PBE+D3(BJ) run on Zr2Sn2SSe7 (Cm), -4.5% biaxial strain in the (100) plane finished: density of states within about 0.4 eV of the Fermi level = 0.209 states/eV per atom, energy relative to the unstrained cell = 34.87 meV/atom, mean in-plane stress, positive in tension = -5.461 GPa
PBEsol+U run on FeAlO3 (R32) finished: largest spin moment on one atom = 4.335 μB